CsRbCaZnBr₆ (#216)
functional: PBE+D3
formation energy per atom: -1.88 eV/atom

ScTaC2 (R-3m)
functional: r2SCAN+SOC
near-Fermi-level density of states (DOS, window half-width ≈ 0.2 eV): 0.125 states/eV per atom

Be₂PI (#160), 2D form, 3 layers
functional: LDA
remark: doubtful
E_vac − E_VBM: 5.34 eV

InGaSb₂ (#156)
functional: PBE
bulk elastic modulus: 40 GPa

Pt₃SSe₅ (#8)
functional: r2SCAN
remark: doubtful: the average over energy may be far from the value at the Fermi level itself, and can even change the other way
near-Fermi-level density of states (DOS, window half-width ≈ 0.4 eV): 0.165 states/eV per atom

Ga₈Se₅S₃ (#156), neutral native gallium interstitial (Gaᵢ), 48-atom cell, from the pure elements
functional: r2SCAN+rVV10
defect formation enthalpy ΔHf: 2.15 eV

(010) Sc₄AlInN₆ surface (#65), 13.4 Å film
functional: PET-MAD-S 1.6+D3(BJ) (machine-learned potential)
surface energy σ: 1.49 J/m^2

Co₅ZnO₈ (#216)
functional: PBE+U
magnetization M: 1.24 μB per atom

YScInN₃ (#156)
functional: PET-OMAD-S+D3(BJ) (machine-learned potential)
elastic modulus C44: 90.85 GPa
Hill-averaged Poisson ratio: 0.260
longitudinal sound velocity vl (polycrystalline): 7.100 km s⁻¹
transverse acoustic velocity vT in polycrystalline form: 4.044 km s⁻¹
θD from elastic constants: 579.1 K

Sc₂GaN₃ (#2), hafnium on the scandium site (HfSc) (site 3 of 3), 1 in 8
functional: PBE
remark: doubtful
ΔE_sub: 0.18 eV

W3Mo4 (C2/m), (001) surface, 10.5 Å film
functional: PBE
near-Fermi-level density of states (DOS, window half-width ≈ 0.2 eV): 0.866 states/eV per atom

(112̄0) Cd₂SeTe surface (#156), 11.1 Å film
functional: PBE
remark: doubtful: it includes the strain energy of another functional's geometry
surface energy σ: 0.16 J/m^2